Formula	Symmetry	Case	Method	Remark	Result
AgInSe2	R-3m	Pt substituting for Ag, 1 in 7	DFT (PBEsol)	-	substitution energy 0.2 eV
(100) RhMnCaP2 surface	No. 119	5.9 Å film	r2SCAN meta-GGA	doubtful	work function 3.9 eV
(100) Pd2CoFe surface	No. 139	5.6 Å film	HSE06 hybrid DFT	doubtful: the cells may be in different spin or electronic states, so their differences needn't come from the stated change	work function 4.4 eV
(100) Ni2RuW surface	No. 139	7.3 Å film	WC	-	work function 4.4 eV
(010) Sn2Au3Mg8 surface	No. 65	6.8 Å film	HSE06 hybrid DFT	-	work function 4.5 eV
(010) TiZrThO6 surface	No. 8	3.9 Å film	DFT (PBEsol)	-	EA 3.0 eV
Hf2CSn	R-3m	neutral C vacancy, 28-atom cell	HSEsol	doubtful: the average over energy may be far from the value at the Fermi level itself, and can even change the other way	DOS near EF (about ±0.4 eV) 0.351 states/eV per atom
Ag2BaSiSe2Te2	No. 5	Bi-for-Se substitution, 1 in 8	HSE06 hybrid DFT	-	calculated largest gap near EF 0.779 eV; calculated energy of the lowest unoccupied state relative to the highest occupied state 0.000 eV
MgCd4S3Te2	I-4m2	-	r2SCAN meta-GGA	-	CBM effective mass 0.16 m_0
(100) Al3Pt2Sr2 surface	No. 12	9.7 Å film	HSE06 hybrid DFT	-	work function 3.0 eV
Al3Co2Ir	No. 123	-	DFT-LDA	-	DOS near EF (about ±0.4 eV) 0.399 states/eV per atom; maximum local spin moment 0.000 Bohr magnetons
SnPt12Y3	No. 123	-	DFT-LDA	-	DOS near EF (about ±0.4 eV) 0.600 states/eV per atom